DFT results

BiIn2GaS6 [P21/m], (10-1) surface, ending in S (out of InS) over In (out of InS) and S, from the bulk band edges by r2SCAN+rVV10 → VBM depth below vacuum 6.47 eV